Computed values

compound & symmetry & theory & E$_f$ [eV atom⁻¹] & measured \\
\hline
scandium iron phosphide (ScFe$_2$P) & No. 225 & r2SCAN+rVV10 & -0.24 & - \\
Gd$_3$TiBi$_5$ intermetallic & No. 193 & r2SCAN+rVV10 & -0.77 & - \\
MoO$_3$·H$_2$O & No. 5 & r2SCAN+D4 & -1.64 & H2MoO4 (white, P-1): formation enthalpy -256.9 kcal/mol (298 K) \\
yttrium zinc silicide (YZnSi) & No. 194 & r2SCAN & -0.72 & - \\